With transition-state theory on optB88-vdW//r2SCAN+rVV10 (no better than guessing on published processes), we obtain for the initial uptake of HfCl4 with no inhibitor on bare Cu(111) versus hydroxylated monoclinic HfO2(-111), with 2.3 terminal OH and 2.3 bridging OH per nm² (p$_{precursor}$ = 10 Pa) (remark: r2SCAN+rVV10 missed its lab check on sticking probabilities; first steps on ideal surfaces, not a film's selectivity; the limits are for a further step that takes 1 s or no time; this approach missed its lab check on selectivity; uptake on crystalline HfO2 may be too high) a lower limit of log10 of the uptake rate on Cu(111) over that on crystalline HfO2 (150 °C) of -8.1, a lower limit of log10 of the uptake rate on Cu(111) over that on crystalline HfO2 (250 °C) of -9.6, a lower limit of log10 of the uptake rate on Cu(111) over that on crystalline HfO2 (350 °C) of -10.6, a upper limit of log10 of the uptake rate on Cu(111) over that on crystalline HfO2 (150 °C) of 0.0, a upper limit of log10 of the uptake rate on Cu(111) over that on crystalline HfO2 (250 °C) of 0.0 and a upper limit of log10 of the uptake rate on Cu(111) over that on crystalline HfO2 (350 °C) of 0.0.